Simulation summary

Within SevenNet-l3i5+D3(BJ) (machine-learned potential), aluminium tantalate [No. 12] (+4.5% shear strain between [010] and [001]) is found to have a strain energy of 4.855 meV atom⁻¹ and a shear stress component of 2.910 GPa.
Within SevenNet-l3i5+D3(BJ) (machine-learned potential), ScY2AlN4 [No. 111] is found to have an atomic volume of 15.0 Å3/atom.
When unstrained BN (cubic) is measured, the electronic permittivity is 4.5 (polycrystal, 298 K, hot-pressed compact of crystallites, infrared reflectivity oscillator analysis). w-BN [P63mc] (+1% uniaxial strain along [0001]) was studied in PBE+D3(BJ), where its lowest q = 0 optical phonon frequency ν_opt (minus sign if imaginary) equals 472.1 cm⁻¹ and its average electronic part of the relative permittivity equals 4.623.
Within rSCAN, Zn3CTe [No. 47] is found to have a D(E) averaged from about 0.2 eV below to about 0.2 eV above EF of 0.209 states/eV per atom.